Mo(110), with half a layer of O in threefold hollows (2×1) versus amorphous Si3N4 with 4.3 NH2 and 4.3 NH per nm², initial uptake of MoF6 with no inhibitor, precursor supplied at 10 Pa; transition-state theory on optB88-vdW//r2SCAN+rVV10 (no better than guessing on published processes) (remark: r2SCAN+rVV10 missed its lab check on sticking probabilities; first steps on ideal surfaces, not a film's selectivity; one patch of a glass that a learned potential made; the limits are for a further step that takes 1 s or no time; the slab has a lower form; this approach missed its lab check on selectivity; uptake on O-covered Mo may be too high); lower limit of log10 of the uptake rate on O-covered Mo over that on Si3N4 (400 °C) 0.7; lower limit of log10 of the uptake rate on O-covered Mo over that on Si3N4 (550 °C) -2.3; upper limit of log10 of the uptake rate on O-covered Mo over that on Si3N4 (400 °C) 1.8; upper limit of log10 of the uptake rate on O-covered Mo over that on Si3N4 (550 °C) 2.4